Simulation summary

amorphous MoO3 with 4.1 × 10¹⁴ OH/cm² (model of Mo native oxide), tetrakis(dimethylamido)hafnium adsorbed on a full inhibitor layer of acetic acid (bound by AcOH + OH* → C2H3O2* + H2O; 4.1 per nm²), in-plane cell area 1.46 nm²
functional: r2SCAN+rVV10
remark: includes a rearrangement of the surface; one patch of a glass that a learned potential made; the reference layer relaxed to a lower form
shortest distance from the molecule's Hf to an inhibitor's O: 2.19 Å
height of the precursor's Hf above the undisturbed layer's top heavy atom: 0.8 Å
net Bader charge of the adsorbed molecule: 0.87 e